Computed values

Within PBEsol on r²SCAN geometries, the recoil ejection of Hf from the surface of monoclinic HfO2(-111) with a hydroxylated surface of 2.3 μ1-OH and 2.3 bridging OH per nm², in which 0.8 OH per nm² were replaced by Br (Hf launched straight out along the surface normal, 6×Hf-O + 1×Hf-Br bonds, 2.12 Å under the highest atom, A = 1.31 nm², T = 0 K) (remark: not checked against measurements) is found to have a frozen-atom removal energy (to take neutral Hf far away with every atom frozen) of 24.79 eV.